HCl adsorbate on an InP(100)-(2×2) slab ending in P dimers that each hold one H atom (associative (non-dissociative) adsorption at 0.72 nm⁻²) was studied in rev-vdW-DF2//r²SCAN+rVV10 (remark: not checked against measurements), where its adsorption energy E_ads (negative = exothermic) equals -0.37 eV.

Within optB88-vdW//rev-vdW-DF2, H2* on γ-TiAl(110) with Al termination (remark: the same calculation in rev-vdW-DF2 missed its lab check) is found to have an E_ads (negative if bound) of -0.06 eV.

Within rev-vdW-DF2//r²SCAN+rVV10, MoCl5 adsorbate on a fluorinated m-ZrO2(-111) slab, 18.0 F atoms/nm² (associative (non-dissociative) adsorption at 0.75 nm⁻²) (remark: not checked against measurements; the surface is metastable, as it has a lower form; a bond of the surface opens) is found to have an adsorption energy E_ads (negative = exothermic) of -0.52 eV.

CH4 adsorbed on an α-cristobalite SiO2(101) slab carrying 4.9 F per nm² (associative (non-dissociative) adsorption at 0.61 nm⁻²) was studied in r²SCAN+rVV10 (remark: not checked against measurements), where its adsorption energy E_ads (negative = exothermic) equals -0.16 eV.